Computed values

La5CS4 [I4/m], (110) surface, 19.3 Å film by DFT-HSE06 -> electronic density of states near the Fermi level (within about 0.2 eV) 0.346 states/eV per atom
ZrHf₄S₄Se₆ [Cm], freestanding sheet, 2L by r²SCAN+D3(BJ) -> average nearest-neighbor distance 2.590 Å, thickness between the outermost atoms 9.340 Å, mean interlayer spacing ⟨d⟩ 6.122 Å
Ni₆Ti₇ [R-3m] by DFT-PBEsol -> volume 13 Å³ per atom
AsO [P-1] by r²SCAN+D3(BJ) -> electronic density of states near the Fermi level (within about 0.4 eV) 0.069 states/eV per atom, shear modulus (VRH average) 24.37 GPa, aggregate Young's modulus Y (VRH) 59.96 GPa, Poisson's ratio from the Hill-averaged bulk and shear moduli 0.230